First-principles data

Calculations on monoclinic Y4CoSe3 (space group #13) with DFT-r2SCAN yield an E above hull of 30 meV atom⁻¹, a crystal binding energy relative to isolated atoms of 5.15 eV atom⁻¹ and a mass per unit volume of 5.59 g/cc.

Calculations on rhombohedral KNaCa2Br6 (space group #146) with r²SCAN+rVV10 yield an E above hull of 31 meV atom⁻¹, a crystal binding energy relative to isolated atoms of 3.66 eV atom⁻¹ and a mass per unit volume of 3.18 g/cc.